Task: estimate the r²SCAN result for In3Ga8Sn3 in Immm, #71.
Answer: width of hyperbolic range 0.00 eV and mean interband ε2 from 800 to 2500 nm 94

Q: What does r²SCAN+U give for CoCr(BO3)2 in R-3, #148?
A: The density is 4.57 g/cm³.

Task: estimate the r²SCAN+rVV10 result for Ga2S3 in Cmc21.
Answer: electron mass within layers 0.53 m_e, electron density of states mass 1.1 m_e, effective density of conduction states at 300 K 2.8e+19 per cm³, distance to the next conduction band 0.59 eV, hole mass 1.0 m_e and hole mass within layers 1.6 m_e

Task: estimate the r²SCAN+rVV10 result for C9H13EuN4O9 in P-1, #2.
Answer: volume 8.8 Å³ per atom

Q: What does r²SCAN+U give for Li2FeF4 in P21/c, #14?
A: The nearest neighbours (Li–F) is 1.86 Å and the nearest neighbours (Fe–F) is 2.01 Å.

Task: estimate the r²SCAN result for Pd4AgAu4 in I4/mmm, #139.
Answer: absorption of a small sphere in water (400 to 700 nm) 20 μm²/μm³ and absorption of a small sphere in water (700 to 1350 nm) 5.0 μm²/μm³

Task: estimate the r²SCAN result for SrIn3Al in I4mm, #107.
Answer: field gradient Vzz (Sr) 1.54 ×10²¹ V/m², field gradient's asymmetry (Sr) 0.00, quadrupole coupling size (Sr) 11.4 MHz, highest NQR line (Sr) 1.89 MHz, field gradient Vzz (Al) -0.76 ×10²¹ V/m² and field gradient's asymmetry (Al) 0.00

Q: What does r²SCAN give for Au2InSn3 in Ibam, #72?
A: The plasma frequency is 5.52 eV, the rms Fermi velocity is 8.44 ×10⁵ m/s, the resistivity times mean free path is 14.5 ×10⁻¹⁶ Ω m², the lowest plasma frequency is 5.25 eV, the highest plasma frequency is 5.68 eV and the resistivity times mean free path along best axis is 13.7 ×10⁻¹⁶ Ω m².

Q: What does r²SCAN give for Pd8InSb2 in C2/m?
A: The colour CIELAB (L*) is 81, the colour CIELAB (a*) is 0.00, the colour CIELAB (b*) is 4 and the colour CIELAB (C*) is 4.

Task: estimate the r²SCAN result for niobium oxytrifluoride (NbOF3) in P212121, #19.
Answer: electron density of states mass 7.9 m_e, effective density of conduction states at 300 K 5.6e+20 per cm³, distance to the next conduction band 0.00 eV, hole mass 2.6 m_e, hole density of states mass 7.3 m_e and effective density of valence states at 300 K 5e+20 per cm³

Q: What does r²SCAN give for Pd8Sn2Se in C2/m, #12?
A: The absorption of a small sphere in water (400 to 700 nm) is 21 μm²/μm³ and the absorption of a small sphere in water (700 to 1350 nm) is 5.1 μm²/μm³.

Task: estimate the r²SCAN result for Y3Ga4 in Cmcm.
Answer: mean Bader charge (Y) 1.54 e and mean Bader charge (Ga) -1.16 e